Calculated properties

HSE06-D3(BJ)//r2SCAN+rVV10 run on α-cristobalite SiO2(101) slab with 4.9 single Si–OH groups per square nanometer of surface, reaction Zn-O-H* + SiH(NMe2)3 → Zn-O-SiH(NMe2)2* + HNMe2 (next cycle's ligand exchange; following O-H* + ZnMe2 → O-ZnMe* + CH4 and then O-ZnMe* + H2O → O-Zn(OH)* + CH4; the grafted Zn is bonded to one O and one OH of the surface), 1.63 nm² cell (remark: the reference surface relaxed to a lower form) finished: vacuum-referenced LUMO level of the slab after the step and desorption of any gaseous product = -1.01 eV